DFT results

MS1 predicts that GaPd3Pt12 (P4/mmm) has a N(E) within ~0.4 eV of EF of 1.223 states/eV per atom. PBEsol predicts that Ca2AgAuAs2 (P-6m2) has a C33 of 72.70 GPa, a C44 of 27.11 GPa, a Hill-averaged Poisson ratio of 0.283, a polycrystalline longitudinal elastic wave velocity vl of 4.014 km/s, a speed of sound (shear waves, polycrystal) of 2.209 km/s and an elastic-constant Debye temperature TD of 262.8 K.